Calculated properties

TiNb4C4 in I4/m, (001) surface, 4.4 Å film by LDA => computed band gap 0.0 eV
Ca₅Mg₄Y(101) surface in P4/mmm, 15.2 Å film by HSE => computed band gap 0.0 eV
BeZn₂Te₃, (100) thin film, about 8 Å thick ({110} on the underlying cubic axes), with Se for the outermost Te by PBEsol+D3 => computed band gap 1.8 eV
L12 TaIr₃(311) surface, 4.7 Å film by HSE => computed band gap 0.0 eV